DFT results

When the niobium-hafnium pair (Nb_Zr–Hf_Zr) in monoclinic ZrO2 (charge -1, spin 1, about C1 symmetry, nucleus: O with 3 Zr at 2.13 to 2.24 Å and 1 Nb at 2.21 Å, 2.21 Å from the atom with the most spin) is calculated with r²SCAN on HSE06 geometries (remark: in a test radical the isotropic part was over 25% off the all-electron value), the a_iso(¹⁷O) is -2.01 MHz and the ¹⁷O dipolar hyperfine coupling T (A∥ = a_iso + 2T) is -2.24 MHz.
When the strontium-sulfur pair (Sr_Hf–S_O) in m-HfO2 (charge -1, spin 1/2, on the O site with 3 Hf at a mean 2.08 Å, about C1 symmetry, nucleus: O with 3 Hf at 2.07 to 2.20 Å and 1 Sr at 2.42 Å, 3.02 Å from the atom with the most spin) is calculated with PBEsol on HSE06 geometries (remark: this charge is never the stable one), the a_iso(¹⁷O) is -7.15 MHz, the ¹⁷O dipolar hyperfine coupling T (A∥ = a_iso + 2T) is -4.63 MHz, the e²qQ/h for ¹⁷O is 0.87 MHz and the atomic spin population (Voronoi partitioning) is 0.033 electrons.